| formula | space group | case | functional | remark | result |
|---|---|---|---|---|---|
| Cu5Ni6Ru | Immm | - | SevenNet-l3i5 (machine-learned potential) | - | formation energy per atom 0.05 eV per atom |
| AlMoV2 | P4_2/mmc | under uniaxial strain of -0.5% in the [110] direction | DFT-r2SCAN | - | a-axis length 4.803 Å; c 4.929 Å; calculated density 6.566 g/cm^3; average nearest-neighbor distance 2.477 Å; min. Mo–1NN distance 2.464 Å; maximum first-shell Mo–neighbour separation r_max 2.963 Å |
| GaNi3 | I4/mmm | - | r2SCAN+rVV10 | doubtful: the average over energy may be far from the value at the Fermi level itself, and can even change the other way | D(E) averaged from about 0.2 eV below to about 0.2 eV above E_F 1.310 states/eV per atom |
| C13H10P4O5 | C2 | - | PBEsol+D3(BJ) | doubtful | harmonic average of the effective mass of holes over crystal directions 2.972 m₀ |
| CoCl3 | C2/m | - | r2SCAN+rVV10 | - | mean bond length between the Cl site and its 2 nearest neighbours 2.237 Å |
| Ag2ClI | P3m1 | +1.5% uniaxial strain along [11-20] | GFN1-xTB (tight binding) | - | cell volume per atom 32.0 Å3/atom |
| Al2GaIn5N4Sb4 | Pm | - | DFT-r2SCAN | - | calculated E_g 0.00 eV |
| tetragonal Ti3Bi4O12 | - | under 7.5 GPa pressure | LAK | - | optical transition energy (median) 6.449 eV |